| crystal | functional | remark | activation barrier from the adsorbed reactant [eV] |
|---|---|---|---|
| surface reaction HCO_ads → CO_ads + H_ads on single-crystal Mo(111) | RPBE//rev-vdW-DF2 | - | 0.12 |
| CH3C(C)CHCCH2* dissociation into CH3C(C)CH* and CH2C* on Ru(0001) | optB88-vdW//rev-vdW-DF2 | the same calculation in rev-vdW-DF2 missed its lab check | 0.72 |
| Rh(C2H5)Cl2* dissociation into RhCl2* and C2H5* on Rh(111) | RPBE//rev-vdW-DF2 | - | 0.75 |